DFT results

CrAgTeO6 in No. 9 | DFT-r2SCAN | modulus of elasticity in shear: 42.5 GPa | E-modulus: 112 GPa | lateral contraction ratio ν: 0.32 | density: 5.91 g/cc | incompressibility K: 90.6 GPa | universal anisotropy index A^U: 1.5
C11H8N2S in P21 | r2SCAN+rVV10 | n(C 2p) per atom summed over filled states: 2.8 | carbon 2p band centre (filled states only, valence band top at zero): -4.99 eV | n(H 1s) per atom summed over filled states: 0.7 | hydrogen 1s band centre (filled states only, valence band top at zero): -6.33 eV | n(N 2p) per atom summed over filled states: 3.2 | nitrogen 2p band centre (filled states only, valence band top at zero): -5.23 eV
Sn2Rh2Ba2N in No. 12 | DFT-r2SCAN | reflectivity for light of wavelength 450 nm: 39 % | reflectivity for light of wavelength 550 nm: 42 % | reflectivity for light of wavelength 633 nm: 46 % | reflectivity for light of wavelength 650 nm: 46 %
AlZnPd2 in No. 123 | DFT-r2SCAN | minimum palladium–aluminum bond distance d_min: 2.61 angstrom | minimum palladium–zinc bond distance d_min: 2.66 angstrom
IrY3Se2 in No. 70 | DFT-r2SCAN | mean atomic volume: 24.5 Å³/atom
VCuCsCl6 in No. 5 | r2SCAN+U+rVV10 shifted to the HSE06 gap | calculated optical absorption onset relative to E_g: 0.08 eV | direct absorption edge (α = 10 μm⁻¹): 4.05 eV | direct contribution to the absorption coefficient at 589 nm: 0.00 per μm | ideal PCE at 0.5 μm absorber thickness (direct transitions only): 8.8 %
MnAg3TlSe4 in No. 215 | r2SCAN+rVV10 | mean Bader effective charge Q_B of Tl: 0.63 e | mean Bader effective charge Q_B of Ag: 0.31 e | mean Bader effective charge Q_B of Mn: 1.05 e | mean Bader effective charge Q_B of Se: -0.66 e
PtSb in No. 11 | DFT-r2SCAN | ε_2^inter(3 eV): 15 | ε_2^inter(5 eV): 9.3
ZnAgCa in No. 44 | DFT-r2SCAN | free-carrier plasma frequency: 4.84 eV | rms electron group velocity at E_F: 5.91 ×10⁵ m/s | ρλ: 13.9 ×10⁻¹⁶ Ω m² | lowest plasma frequency ω_p: 4.23 eV | highest plasma frequency ω_p in any direction: 5.88 eV | figure of merit ρλ along the optimal transport axis: 10.3 ×10⁻¹⁶ Ω m²
Ga2Cu15Sr2 in No. 166 | DFT-r2SCAN | lightness (L*): 85 | CIELAB a*: 1 | b* (CIELAB color): 5 | C* value in CIELAB color space: 5
Sr2Al3Si4 in Cmce | DFT-r2SCAN | mean Sr Bader volume: 17.7 Å^3 | mean Al Bader volume: 10.2 Å^3 | mean Si Bader volume: 29.0 Å^3
C14H10BrN3O3S in No. 2 | r2SCAN+rVV10 | valence-band separation E_v1 − E_v2: 0.02 eV
ZnAuZrHf in No. 38 | DFT-r2SCAN | ε_2^inter(3 eV): 10 | ε_2^inter(5 eV): 6.8
Rh2Mg3P2 in No. 57 | DFT-r2SCAN | n(Rh 4d) per atom summed over filled states: 8.6 | rhodium 4d band centre (filled states only, Fermi level at zero): -3.19 eV | n(P 3p) per atom summed over filled states: 4.2 | phosphorus 3p band centre (filled states only, Fermi level at zero): -4.43 eV
C12H24N3O12Sm in No. 146 | r2SCAN+rVV10 (remark: 4f levels left out) | calculated band-gap energy: 5.44 eV
PtNb2Ta5 in No. 12 | DFT-r2SCAN | density of states at the Fermi energy including spin-orbit interaction: 0.77 per eV per atom | cohesive energy with SOC: 7.12 eV atom⁻¹
ZnTa2P6O21 in No. 14 | DFT-r2SCAN | abs(C_Q) for Ta: 398 MHz | highest-frequency Ta NQR line: 79.8 MHz
TiSeO3F2 in No. 14 | r2SCAN+rVV10 | energy above the convex hull: 0.0 meV/atom | E_coh: 4.95 eV atom⁻¹ | density: 3.70 g/cc
yttrium oxide carbodiimide in No. 194 | DFT-r2SCAN | principal component of the electric field gradient at the yttrium site: 5.76 ×10²¹ V/m² | η_Q(Y): 0.00 | principal component of the electric field gradient at the carbon site: -4.23 ×10²¹ V/m² | η_Q(C): 0.00 | principal component of the electric field gradient at the oxygen site: -0.71 ×10²¹ V/m² | η_Q(O): 0.00
SnInAgSe4 in No. 82 | r2SCAN+rVV10 | energy above the convex hull: 6 meV/atom | E_coh: 3.34 eV atom⁻¹ | density: 5.61 g/cc | formation energy with SOC: -0.467 eV atom⁻¹
CaAg5In2 in Immm | DFT-r2SCAN | mean Bader effective charge Q_B of Ca: 1.42 e | mean Bader effective charge Q_B of Ag: -0.33 e | mean Bader effective charge Q_B of In: 0.13 e
Pb2Cs2O3 in No. 199 | DFT-HSE06 | calculated band-gap energy: 2.46 eV
Fe12SrB6 in No. 166 | DFT-r2SCAN | saturation magnetic polarisation J_s: 1.51 T | spin polarisation at the Fermi level: -26 %
PdCo3Zr8 in No. 21 | DFT-r2SCAN | mean Zr Bader volume: 18.3 Å^3 | mean Co Bader volume: 19.5 Å^3 | mean Pd Bader volume: 22.9 Å^3